First-principles data

Calculations on rhombohedral CH6F6N3As (R-3m, no. 166) with rVV10 yield an enthalpy of formation of -1.20 eV per atom.
With HSE06 hybrid DFT, we obtain for monoclinic TiW5 (C2/m, no. 12) an enthalpy of formation of -0.05 eV per atom.
With WC, we obtain for orthorhombic Ba2SnOS3 (Immm, no. 71) an enthalpy of formation of -1.66 eV per atom.
With optB86b-vdW, we obtain for Cd2TlAlCl4 (Cm) (remark: doubtful: it includes the strain energy of another functional's geometry) an enthalpy of formation of -1.05 eV per atom.
Calculations on trigonal In2Sn2O5 (P-3m1, no. 164) with DFT-LDA (remark: doubtful: it includes the strain energy of another functional's geometry) yield an enthalpy of formation of -1.44 eV per atom.
Calculations on MnLi4Au (Cmmm) with SevenNet-l3i5 (machine-learned potential) (remark: not the ground state) yield an enthalpy of formation of -0.15 eV per atom.
Calculations on tetragonal Nb4ZrC4 (I4/m, no. 87) with N12 yield an enthalpy of formation of -0.72 eV per atom.
Calculations on monoclinic TiMo2S8 (C2/m, no. 12) with DFT-LDA (remark: doubtful: it includes the strain energy of another functional's geometry) yield an enthalpy of formation of -0.71 eV per atom.
With DFT (PBEsol), we obtain for NbZrVS6 (P3m1) (remark: doubtful: it includes the strain energy of another functional's geometry) an enthalpy of formation of -1.19 eV per atom.
Calculations on Ag3Pd3Sn2 (R3m) with TPSS (remark: doubtful: it includes the strain energy of another functional's geometry) yield an enthalpy of formation of -0.32 eV per atom.
With MS1, we obtain for TiNiSi4 (F222) (remark: doubtful: it includes the strain energy of another functional's geometry) an enthalpy of formation of -0.04 eV per atom.
With TM, we obtain for tetragonal Ni3FeS4 (I-42m, no. 121) (remark: doubtful: it includes the strain energy of another functional's geometry) an enthalpy of formation of -0.26 eV per atom.